## bixbyite indium oxide, complex of a nitrogen-for-oxygen substitution and a fluorine-for-oxygen substitution, charge +1, spin 1/2, about C1 symmetry, nucleus: N with 4 In at 2.11 to 2.54 Å, part of the defect and with the most spin
HSE06 results
smallest-magnitude principal value of the ¹⁴N hyperfine tensor: -13.3 MHz
¹⁴N principal hyperfine coupling constant (middle by magnitude): -13.5 MHz
largest-magnitude principal value of the ¹⁴N hyperfine tensor: 98.4 MHz
part of the ¹⁴N hyperfine constant a<sub>iso</sub> due to core-electron spin polarization: -38.8 MHz

## reaction RuCl3Br(g) + e⁻ → RuCl2Br⁻(g) + Cl(g)
B2GP-PLYP-D3(BJ)//ωB97X-D3(BJ) results
remark: not checked against measurements; a ground state's spin is unsure
thermochemical threshold E<sub>th</sub>(0 K): -0.98 eV

## Cu2O(100) with 5.6 bridging OH per nm² (a model of copper's native oxide), carrying the product of Mo(CO)6 → Mo(CO)5* + CO, H2 adsorbed, supercell area of 1.43 nm²
transition-state theory on HSE06-D3(BJ)//r2SCAN+rVV10 results
remark: not checked against measurements
activation energy of non-dissociative desorption at 250 °C (Arrhenius): 0.02 eV
base-10 logarithm of the rate constant for desorption of the intact molecule in s⁻¹ at 150 °C: 11.8
base-10 logarithm of the rate constant for desorption of the intact molecule in s⁻¹ at 250 °C: 11.9
base-10 logarithm of the rate constant for desorption of the intact molecule in s⁻¹ at 350 °C: 11.9
base-10 logarithm of the rate constant for desorption of the intact molecule in s⁻¹ at 450 °C: 11.9

## SiO<sub>2</sub> on pseudomorphic Si<sub>0.75</sub>Ge<sub>0.25</sub>(001) with the in-plane lattice constant of Si, Si dangling bond (backed by two Si and one Ge, a model of the Pb1 centre) near the interface, 1.0 Å into the Si0.75Ge0.25 from interface 1, total charge 0, reaction: Si-H + HF → Si-F + H2
HSE06 results
remark: one path at one site in one model; the reactants have a lower arrangement; not checked against measurements
IS energy vs. isolated neutral passivated site + HF(g): 0.08 eV

## initially adsorbate-free TiN(100) slab with O added at an areal density of 5.6 nm⁻², recoil ejection of O from the surface, O knocked outward at 0° to the surface normal, no atom higher, 2 O-Ti bonds to the substrate, 0.71 nm² supercell at 0 K
r²SCAN results
remark: not checked against measurements
rigid dissociation energy for loss of neutral O (no atoms relaxed): 8.62 eV

## bare Ru(0001), CF3C2H4SH adsorbed, 1.01 nm² cell
RPBE//r2SCAN+rVV10 results
remark: not checked against measurements
adsorption energy for molecular (undissociated) adsorption, negative if favourable: -0.57 eV

## dissociative electron ionisation of an isolated (SiCl<sub>3</sub>)<sub>2</sub>O molecule giving neutral SiCl<sub>3</sub>OSiCl<sub>2</sub>, Cl⁺ and 2 outgoing electrons, parent molecule: hexachlorodisiloxane
r2SCAN-D4//ωB97X-D3(BJ) results
remark: not checked against measurements
thermochemical threshold E<sub>th</sub>(0 K): 17.71 eV

## a-HfO<sub>2</sub> slab with 6.7 surface OH per nm², reaction OH* + HexSH → C6H13S* + H2O (HexSH = hexanethiol), supercell area of 1.19 nm²
ωB97M-V//r2SCAN+rVV10 results
remark: r2SCAN+rVV10 missed its lab check on barriers; a higher saddle may lie on the way; an approximate top, which may be no true saddle; one patch of a glass that a learned potential made
ΔE‡ (from the adsorbed state): 0.59 eV
ΔE<sub>TS</sub> (vs. separated reactants): -0.74 eV

## zinc-blende Si<sub>0.5</sub>Ge<sub>0.5</sub>, carbon interstitial, chemically ordered alloy, total spin moment of 1 μ_B in the +1 charge state and 0 μ_B in the 0 charge state
HSE06 results
remark: such values missed their lab check
E<sub>rel</sub> (q = +1, from the q = 0 geometry): 0.10 eV
Huang–Rhys factor for lattice relaxation after the charge-state change 0 → +1, evaluated in charge state +1: 4.1
effective vibrational energy ħΩ of the charge +1 state along the +1/0 configuration coordinate: 25 meV
E<sub>rel</sub> (q = 0, from the q = +1 geometry): 0.11 eV
Huang–Rhys factor for lattice relaxation after the charge-state change +1 → 0, evaluated in charge state 0: 4.1
effective vibrational energy ħΩ of the charge 0 state along the +1/0 configuration coordinate: 27 meV

## gaseous TiCl4(NH3), name: amminetetrachlorotitanium
binary-encounter-Bethe (BEB) theory on Hartree-Fock orbitals with an ωB97M-V threshold results
remark: not checked against measurements; Hartree-Fock's electronic state may differ from DFT's
total electron-impact ionization cross section at the peak: 18.0 Å²
electron ionization (EI) cross-section peak energy: 73 eV

## tetragonal Al<sub>3</sub>Ti (titanium trialuminide) [I4/mmm], (211)-oriented surface, outer planes as cut: Ti/Al/Al/Al at depths of 0.0/0.4/0.8/1.3 Å, axes: 3.8 × 3.8 × 8.6 Å
rev-vdW-DF2 results
remark: not checked against measurements
workfunction: 3.81 eV

## amorphous In-Ga-Zn oxide (In:Ga:Zn = 1:3:6), Ga atom (bonded to 5 O at 1.83 to 2.21 Å), defect-free, quenched sample 2
LAK on r2SCAN geometries results
remark: such values missed their lab check; a learned potential made the glass
⁷¹Ga quadrupole coupling constant (C_Q): -22.8 MHz

## stack of α-In2Se3-type Ga2Se3 (fourfold side down), α-In2Se3-type Ga2Se3 (fourfold side up) and α-In2Se3-type Ga2Se3 (fourfold side down) (bottom to top) in AbBcA BaCcB CaAbC stacking, stacking written from the bottom layer up, anion sites capitalized
LDA results
remark: not checked against measurements
energy of the valence band top measured from the vacuum level above: -6.116 eV
CBM energy referenced to the top-surface vacuum level: -5.427 eV

## Fd-3m Si_(1−x)N_x with x = 1.85% (9.2×10²⁰ substitutional N atoms per cm³), neutral dopants in a periodic supercell, lattice constants fixed at the undoped r2SCAN values, 3m site symmetry, without SOC
TASK on r2SCAN geometries results
remark: not checked against measurements; another form is close in energy, and other methods may prefer it
calculated mean height above the valence band edge of the minority-spin impurity band in the forbidden gap: 0.99 eV
calculated bottom of the dopant-induced minority-spin band in the bandgap, referenced to the top of the valence band: 0.34 eV
calculated minority-spin in-gap impurity band maximum above the valence band edge: 1.29 eV
percentage occupancy of the spin-down (minority) impurity band in the gap: 0.0 %
fraction of the minority-spin in-gap impurity band localized on N: 13 %
fraction of the minority-spin in-gap impurity band localized on the nearest neighbors of N: 35 %

## clean Si(001)-(2×1) under −1.5% biaxial strain, reaction Ge2H6(g) → GeH3* + GeH3* (dissociative adsorption; the two halves go to facing atoms of two dimer rows) at whichever two nearby dimer atoms give the lowest path (bare Si and bare Si), surface supercell of 2.29 nm²
RPBE//r2SCAN+rVV10 results
remark: not checked against measurements
adsorption energy before reaction, E(adsorbed) − E(separated): 0.02 eV
E(product, best site found) − E(separated reactants): -1.69 eV

## gas-phase silylation MoH2Cp2 + SiH4 → MoH2(SiH3)Cp + CpH
PBE0-D3(BJ)//ωB97X-D3(BJ) results
remark: not checked against measurements; the saddle lies below the separated products; part of the path wasn't followed, so the barrier may be higher
enthalpic barrier at 298 K from infinitely separated reactants along the singlet reaction path: 150.3 kJ mol⁻¹

## water-induced Si–Cl bond scission in the SiH<sub>2</sub>(SiH<sub>3</sub>)–Cl cluster model of post-halogen-etch Si in aqueous media, associative reaction in pure water with 3 more waters included explicitly
ωB97M-V/SMD//B3LYP-D4 results
remark: this method missed its lab check; rough, as its top isn't a saddle
Gibbs energy of activation at 25 °C taken as the largest increase from the reactants or any preceding minimum: 23.6 kJ mol⁻¹
log10 k (Eyring, per bond, k in s⁻¹, 25 °C, pure water): 8.7

## a-InGaZnO<sub>4</sub>, O atom (bonded to 2 In and 1 Ga; 3.72 Å from the defect) at an O vacancy holding one H (charge +1; as H on metal; the missing O was bonded to 2 In, 1 Ga and 1 Zn; nearest metals In at 2.0 Å, Zn at 2.1 Å, Ga at 2.2 Å, In at 2.8 Å and Zn at 3.2 Å)
LAK on r2SCAN geometries results
remark: such values missed their lab check; a learned potential made the glass
¹⁷O quadrupole coupling constant (C_Q): 4.96 MHz

## amorphous In-Ga-Zn-O (In:Ga:Zn = 2:1:2), Zn atom (with a share of the trapped electrons; neighbours O at 1.96, 1.99 and 2.30 Å; nearest metal Zn at 2.42 Å; 3.77 Å from the defect) at interstitial H (charge -1; as a hydroxyl; nearest metals Zn at 2.6 Å, In at 2.7 Å, In at 2.7 Å, In at 2.8 Å and Zn at 3.0 Å)
HSE06 on r2SCAN geometries results
remark: such values missed their lab check; a learned potential made the glass; metals trap two of the electrons, and in HSE06 such forms are almost never as stable as charge +1; includes a lasting rearrangement of the glass
zinc-67 quadrupolar coupling C_Q: 29.2 MHz
EFG asymmetry parameter η: 0.48

## HfO2/SiO2 on Si(001) (model 2), mean line of the regular O atoms inside the amorphous SiO2 on the channel's lower face in a stack
r2SCAN ΔSCF on HSE06 geometries results
remark: one small model of the interface; includes this model's interface dipole
O 1s core-level shift (CLS) from the average BE inside the amorphous SiO<sub>2</sub> covering the channel's upper face: -0.38 eV

## the Si vacancy on Si-terminated MnP-type RhSi(011), ideal cut, lowest-energy termination
RPBE + transition-state theory with r2SCAN vibrations results
remark: the same calculation in r2SCAN missed its lab check on pure metals' adatoms
log10 D<sub>defect</sub> (cm²/s) at 300 °C, ∥ [100]: -20.1
lg(δD) for surface mass transport parallel to [100], δD in cm³/s, T = 100 °C, stoichiometric crystal: -53.2
lg(δD) for surface mass transport parallel to [100], δD in cm³/s, T = 300 °C, stoichiometric crystal: -37.3
lg(δD) for surface mass transport parallel to [100], δD in cm³/s, T = 400 °C, stoichiometric crystal: -32.9

## NMe3 adsorbed on bare monoclinic WO3(001), adsorbed without dissociation, 0.92/nm²
rev-vdW-DF2//r2SCAN+rVV10 results
binding energy to the surface (negative if bound): -0.90 eV

## tetragonal ZrO<sub>2</sub> (zirconia) [P4<sub>2</sub>/nmc], tetragonal structure, in shear on (010) along [001], other stresses relaxed
r²SCAN results
ρv² of the slowest elastic wave under 5.2% shear strain: -1.5 GPa

## Hf(CH<sub>2</sub>)(CH<sub>3</sub>)/HfN(100) with mixed Hf/N termination
rev-vdW-DF2 results
remark: this method missed its lab check
ΔE<sub>f</sub> (vs. Hf(s), CH<sub>4</sub>(g), H<sub>2</sub>(g)): 1.14 eV